DFT results

We ran r2SCAN+rVV10 on a rearranged form of fluorinated monoclinic HfO2(-111), with F, after adsorbing 4.6 HF per nm² (1.31 nm² cell) (remark: a rebuilt layer, which a real surface needn't reach; from a provisional projection) and found that its average ICOHP of the intact O–Hf back bonds before surface modification (lifted surface O bonded to 2 added H) is -6.22 eV and its avg. intact O-Hf back-bond ICOHP (after modification, lifted surface O bonded to 2 added H) is -3.61 eV.